Calculated properties

- GdAl2Si2 in P-3m1, (11-20) surface, 6.3 Å film: GGA-PBEsol surface energy 1.2 J m⁻²
- Sr2MnTeO6 in I4/m, (100) surface, 8.4 Å film: SevenNet-0 (machine-learned potential) (remark: not the ground state) surface energy 0.9 J m⁻²
- AuTlS2 in P4/mbm, (100) surface, 7.4 Å film: r2SCAN+SOC surface energy 0.2 J m⁻²
- Ti-In compound Ti5In in P-62m, no. 189, (10-10) surface, 17.5 Å film: r2SCAN+SOC (remark: doubtful: it includes the strain energy of another functional's geometry) surface energy 2.2 J m⁻²
- VSn in I4/mmm, (001) surface, 14.8 Å film: BEEF-vdW (remark: doubtful: it includes the strain energy of another functional's geometry) surface energy 0.6 J m⁻²
- Mo-Co-Ni compound MoCoNi2 in Cmcm, no. 63, (001) surface, 4.1 Å film: GGA-PBEsol surface energy 2.5 J m⁻²
- Nb2In5 in P4/mbm, (100) surface, 5.0 Å film: GGA-PBEsol surface energy 1.3 J m⁻²
- barium copper bismuth selenide (BaCuBiSe3) in P2_1/m, no. 11, (010) surface, 10.4 Å film: MACE-MPA-0+D3(BJ) (machine-learned potential) surface energy 0.7 J m⁻²